Calculations on a 4-atom Ir cluster on TiN(111), with a full layer of O in the places of the next N, and H on one O in three (most stable cluster geometry obtained, surface reaction not included) with RPBE (remark: the same calculation in r2SCAN+rVV10 missed its lab check; a larger cell may hold a lower, longer shape; rests on an intact structure that is metastable against reacting with the surface; an idealized termination) yield an average adatom–adatom binding energy per atom of the cluster, isolated-adatom reference (positive = attractive) of 2.86 eV, a reaction energy for cluster(N) → cluster(N−1) + isolated adatom, all adsorbed of 4.31 eV, a formation energy per atom relative to the bulk metal of 2.92 eV and a binding energy per atom relative to free atoms (positive = bound) of 3.61 eV.
With rev-vdW-DF2, we obtain for a cluster of 4 Ag atoms on Si(111) with each top Si atom bonded to one CH3 (most stable cluster geometry obtained, surface reaction not included) (remark: the same calculation in r2SCAN+rVV10 missed its lab check) an average adatom–adatom binding energy per atom of the cluster, isolated-adatom reference (positive = attractive) of 1.15 eV, a reaction energy for cluster(N) → cluster(N−1) + isolated adatom, all adsorbed of 1.95 eV, a formation energy per atom relative to the bulk metal of 1.46 eV, a binding energy per atom relative to free atoms (positive = bound) of 1.31 eV and a fragmentation energy, N → 2 + 2 atoms, both fragments adsorbed of 1.06 eV.
With r2SCAN+rVV10, we obtain for a 6-atom Nb cluster on monolayer MoS2 (lowest form found, unreacted with the surface) (remark: this method missed its lab check) an average adatom–adatom binding energy per atom of the cluster, isolated-adatom reference (positive = attractive) of 2.03 eV, a formation energy per atom relative to the bulk metal of 2.10 eV and a binding energy per atom relative to free atoms (positive = bound) of 4.66 eV.
Calculations on a supported W6 cluster on CH3-modified SiO2(101) (α-cristobalite phase, Si-CH3 density 4.9 nm⁻²) (most stable cluster geometry obtained, surface reaction not included) with DFT-PBEsol (remark: the same calculation in r2SCAN+rVV10 missed its lab check; rests on an intact structure that is metastable against reacting with the surface) yield an average adatom–adatom binding energy per atom of the cluster, isolated-adatom reference (positive = attractive) of 5.17 eV, a reaction energy for cluster(N) → cluster(N−1) + isolated adatom, all adsorbed of 6.79 eV, a formation energy per atom relative to the bulk metal of 3.75 eV, a binding energy per atom relative to free atoms (positive = bound) of 5.40 eV, a fragmentation energy, N → 4 + 2 atoms, both fragments adsorbed of 7.93 eV and a fragmentation energy, N → 3 + 3 atoms, both fragments adsorbed of 8.23 eV.